Calculated properties

Compound  Symmetry  Theory  Result
CrMoP2O8  C2/m  DFT (r2SCAN)  ρ_calc 4.26 g/cm³; energy above the convex hull of competing phases 10 meV/atom; atomisation energy per atom 5.50 eV atom⁻¹
CrTiGe  P-62m  DFT (PBE)  ρ_calc 6.53 g/cm³; energy above the convex hull of competing phases 55 meV/atom; atomisation energy per atom 4.77 eV atom⁻¹; total DOS at the Fermi energy 0.73 per eV per atom